Calculated properties

LDA run on Zr2TiSe6 in P-3m1 finished: density of electronic states g(E) within roughly 0.2 eV on either side of the Fermi level = 0.479 states/eV per atom
PBEsol run on TaRuRhCo in Pmmm, under 7.5 GPa finished: density of electronic states g(E) within roughly 0.2 eV on either side of the Fermi level = 0.921 states/eV per atom, ⟨v_F⟩ = 3.788 10⁵ m/s